Computed values

## PbDyBi$_{3}$Si$_{3}$O$_{13}$ (space group P2$_{1}$)
HSE06 results
remark: 4f levels left out
calculated bandgap energy: 4.30 eV

## Mg$_{2}$In$_{2}$SeS$_{4}$ (space group P$\bar{3}$m1)
TASK results
calculated bandgap energy: 1.74 eV

## ScNb$_{4}$MoB$_{12}$ (space group P6/mmm)
r²SCAN results
calculated bandgap energy: 0.00 eV

## ScOBr (space group Pnma)
HSE06 results
calculated bandgap energy: 4.60 eV

## PbSn2Ge2Te3SeS (space group R3m)
r2SCAN+rVV10 results
calculated bandgap energy: 0.40 eV

## Ge5P12Te5 (space group Pm)
HSE06 results
calculated bandgap energy: 0.00 eV

## NaBaBr$_{3}$ (space group Cmcm)
DD-RSH-CAM with spin-orbit coupling results
calculated bandgap energy: 6.86 eV

## MgGa$_{2}$Si$_{2}$As$_{4}$ (space group C2/m)
HSE06 results
calculated bandgap energy: 0.71 eV

## Ba$_{4}$SrSn$_{5}$O$_{15}$ (space group P4/mmm)
HSE06 results
calculated bandgap energy: 2.69 eV

## fluorite-type SnO$_{2}$
r²SCAN results
calculated bandgap energy: 0.84 eV
experiment: SnO2 (P42/mnm): band gap 3.6 eV (bulk)

## ordered Zr$_{0.5}$Ti$_{0.5}$N (space group R$\bar{3}$m)
GGA-PBEsol results
calculated bandgap energy: 0.00 eV

## AuSi$_{2}$AsP$_{2}$ (space group Cmc2$_{1}$)
HSEsol results
calculated bandgap energy: 1.26 eV

## ordered Sn$_{0.5}$Ge$_{0.5}$Te (space group R3m)
HSE06 results
calculated bandgap energy: 0.62 eV

## cubic FeS$_{2}$
r²SCAN results
calculated bandgap energy: 0.91 eV

## CdAl$_{2}$SnSb$_{4}$ (space group I$\bar{4}$)
HSE06 results
calculated bandgap energy: 0.69 eV

## monoclinic BaTiOF4 (space group C2/c)
r2SCANh results
calculated bandgap energy: 4.71 eV

## BeB$_{2}$CN$_{4}$ (space group P1)
HSE06 results
calculated bandgap energy: 4.10 eV

## Ca$_{4}$MgAl$_{10}$C$_{10}$ (space group P$\bar{3}$m1)
HSE06 results
calculated bandgap energy: 1.63 eV

## Cd$_{2}$ZnGaSi$_{2}$As$_{5}$S (space group P1)
HSEsol results
calculated bandgap energy: 1.63 eV

## NaLaSn$_{2}$(P$_{2}$S$_{6}$)$_{2}$ (space group P1)
HSE06 results
calculated bandgap energy: 2.93 eV

## Ca2Pt3O8 (space group R-3m)
HSE06 results
calculated bandgap energy: 2.91 eV

## SrCuBS$_{4}$ (space group I4/mcm)
HSE06 results
calculated bandgap energy: 0.96 eV

## YHfN$_{2}$ (space group Fd$\bar{3}$m)
r²SCAN results
calculated bandgap energy: 0.00 eV

## PbIn$_{2}$S$_{4}$ (space group Pnma)
HSE06 results
calculated bandgap energy: 2.14 eV